LaNi$_{12}$Be (space group Fm$\bar{3}$c); r2SCAN+rVV10 (remark: the magnetic order is undecided); maximum local magnetic moment: 0.68 μB; magnetization: 0.49 T; spin polarization ratio at the Fermi energy (absolute value): 70 %
Ba$_{4}$FeO$_{5}$ (space group Pmmm); r2SCAN+U; maximum local magnetic moment: 3.39 μB; magnetization: 0.00 T; energy of the lowest non-ferromagnetic order relative to the ferromagnetic state: -89 meV per magnetic atom